DFT results

Compound; System; Functional; Result
gas-phase proton-transfer reaction SiH2Cl2 + PH3 → PH2SiH2Cl + HCl; -; ωB97X-D3(BJ); "new Si–P bond length in the first product 2.23 Å; Mayer bond order (MBO) of the newly formed Si–P bond in the first product 1.08; Hirshfeld charge of Si in the first product 0.28 e; distance between the newly bonded H and Cl atoms in the second product 1.28 Å; Mayer bond order of the second product's new hydrogen–chlorine bond 0.99"
the first intermediate in the aqueous oxidation of the Si-P bond of Si(OH)3-PH2 (a cluster model of phosphorus-doped silicon) by HO2⁻; "3 further explicit waters, etchant at 1 mol/L, multistep oxidation; at this point: adduct"; B3LYP-D4/C-PCM; length of the Si–P bond to the leaving group 2.299 Å
second transition state in the aqueous oxidation of the Si-P bond of Si(OH)3-PH2 (a cluster model of phosphorus-doped silicon) by H2O2; "3 further explicit waters, etchant at 1 mol/L, multistep oxidation; at this point: P-O forms, Si-P breaks, O-O breaks and 2 H transfers"; B3LYP-D4/C-PCM; "length of the Si–P bond to the leaving group 2.475 Å; magnitude of the imaginary vibrational frequency 374 cm⁻¹"